First-principles data

| Crystal | Space group | Theory | Cell volume per atom [Å^3/atom] |
|---|---|---|---|
| SrPb₅Te₆ | C2/m, monoclinic | GGA-PBEsol | 34 |